{"compound": "Na2CaVCl6", "space_group": "R3, No. 146", "method": "r²SCAN+U", "on-site magnetic moment m_V [μB]": 2.53}
{"compound": "CuTiTe2", "space_group": "P21/m, No. 11", "method": "r2SCAN meta-GGA", "on-site magnetic moment m_Ti [μB]": 0.90}
{"compound": "MnAu4Zn3", "space_group": "I4/mmm", "method": "r2SCAN meta-GGA", "on-site magnetic moment m_Mn [μB]": 4.15}
{"compound": "Zr6MnAu2", "space_group": "P-62m, No. 189", "method": "r2SCAN meta-GGA", "on-site magnetic moment m_Mn [μB]": 2.07}
{"compound": "Ta3MoMn2", "space_group": "P4/mmm, No. 123", "method": "r2SCAN meta-GGA", "on-site magnetic moment m_Mo [μB]": 0.15, "on-site magnetic moment m_Mn [μB]": 0.16}
{"compound": "Li2Pb2CuB4O10", "space_group": "C2/c", "method": "r²SCAN+U", "on-site magnetic moment m_Cu [μB]": 0.71}
{"compound": "CoCm2(SO4)2(TeO3)2", "space_group": "P-1, No. 2", "method": "r²SCAN+U", "on-site magnetic moment m_Co [μB]": 2.62}
{"compound": "V3Co4Ga", "space_group": "P4/mmm, No. 123", "method": "r2SCAN meta-GGA", "on-site magnetic moment m_Co [μB]": 1.33}
{"compound": "Mn4O7F", "space_group": "C2, No. 5", "method": "r²SCAN+U", "on-site magnetic moment m_F [μB]": 0.04}
{"compound": "Cu3MnO6", "space_group": "Cmmm, No. 65", "method": "r²SCAN+U", "on-site magnetic moment m_Mn [μB]": 3.39}
{"compound": "Mn3Te8", "space_group": "R-3, No. 148", "method": "r²SCAN+rVV10", "on-site magnetic moment m_Mn [μB]": 4.25}
{"compound": "HfMnRuIr", "space_group": "F-43m, No. 216", "method": "r2SCAN meta-GGA", "on-site magnetic moment m_Hf [μB]": -0.05, "on-site magnetic moment m_Mn [μB]": 3.90, "on-site magnetic moment m_Ru [μB]": 0.28, "on-site magnetic moment m_Ir [μB]": 0.24}